According to r2SCAN, orthorhombic rubidium chromate(100) surface (space group Pnma, no. 62) (terminated by Rb over O) has a surface energy of 0.33 J m⁻².

According to r2SCAN+U, triclinic Fe10O11(101) surface (space group P-1, no. 2) (terminated by O over Fe) has a surface energy of 0.84 J m⁻².

At the r2SCAN level, orthorhombic NbSn2(010) surface (space group Fddd, no. 70) (terminated by Sn over Nb2Sn2) shows a surface energy of 1.18 J m⁻².

According to r2SCAN, the (10-10) surface of ThCoGa (space group P-62m) (ending in Th over Co) has a surface energy of 1.58 J m⁻².

According to r2SCAN+U, orthorhombic WOF3(100) surface (space group P212121, no. 19) (terminated by F (out of OF) over F, F, W, O (out of OF), OF, W, F, F, F, F, W, OF and OF) has a surface energy of 0.34 J m⁻².

According to r2SCAN, orthorhombic La3B2N4(001) surface (space group Immm, no. 71) (terminated by La over 2 N) has a surface energy of 1.31 J m⁻².

At the r2SCAN level, trigonal Pt3CuAg2(10-11) surface (space group P-3m1, no. 164) (terminated by half a layer of Pt over Ag, Pt and Cu) shows a surface energy of 1.52 J m⁻².

At the r2SCAN level, hexagonal CrNb3S6(0001) surface (space group P6322, no. 182) (terminated by half a layer of Cr over 3 S) shows a surface energy of 0.76 J m⁻².

At the r2SCAN level, tetragonal La2Zr2O5Se2(001) surface (space group I4/mmm, no. 139) (terminated by Se over La) shows a surface energy of 0.26 J m⁻².

At the r2SCAN level, orthorhombic strontium pyrotantalate(010) surface (space group Cmc21, no. 36) (terminated by Sr over O) shows a surface energy of 0.57 J m⁻².

According to r2SCAN, orthorhombic LaPtGa(001) surface (space group Pnma, no. 62) (terminated by La over Pt) has a surface energy of 1.35 J m⁻².

At the r2SCAN+rVV10 level, monoclinic C10H12Br4N2Pb(110) surface (space group C2/m, no. 12) (terminated by PbBr2 over 2 H) shows a surface energy of 0.25 J m⁻².

At the r2SCAN level, the (014) surface of Ti4Ge3Si (space group P21/m) (ending in Ti4Ge3Si over Ti4Ge3Si) shows a surface energy of 1.23 J m⁻².

At the r2SCAN level, orthorhombic Sr3Ga4(011) surface (space group Immm, no. 71) (terminated by half a layer of Sr over Sr and Ga) shows a surface energy of 0.82 J m⁻².

According to r2SCAN, tetragonal MnGaAl(100) surface (space group P42/mmc, no. 131) (terminated by half a layer of GaAl over Mn2GaAl) has a surface energy of 1.46 J m⁻².

At the r2SCAN level, tetragonal Ba3SrF8(112) surface (space group I4/mmm, no. 139) (terminated by F over 3 F) shows a surface energy of 0.36 J m⁻².

At the r2SCAN level, trigonal SrBi2O6(0001) surface (space group P-31m, no. 162) (terminated by half a layer of Sr over 3 O) shows a surface energy of 0.74 J m⁻².

According to r2SCAN+rVV10, the (100) surface of ZrSe2S (space group P21/m) (ending in Se over Zr) has a surface energy of 0.38 J m⁻².

According to r2SCAN, the (001) surface of EuRu2Si2 (space group I4/mmm) (ending in half a plane of Eu over Si) has a surface energy of 1.31 J m⁻².

At the r2SCAN+rVV10 level, monoclinic Sc2GeTe4(20-1) surface (space group C2/m, no. 12) (terminated by Te over Sc) shows a surface energy of 0.41 J m⁻².

According to r2SCAN, cubic NaBa2ReO6(100) surface (space group Fm-3m, no. 225) (terminated by half a layer of Ba over O) has a surface energy of 0.94 J m⁻².

According to r2SCAN, tetragonal CeRhSi3(100) surface (space group I4mm, no. 107) (terminated by CeRhSi3 over CeRhSi3) has a surface energy of 1.27 J m⁻².

According to r2SCAN+U, the (010) surface of Sc2V4O9 (space group P2/c) (ending in 3 O over 4 O) has a surface energy of 1.54 J m⁻².

At the r2SCAN level, the (100) surface of AuSn2 (space group Pbca) (ending in Sn over Sn and Au) shows a surface energy of 0.65 J m⁻².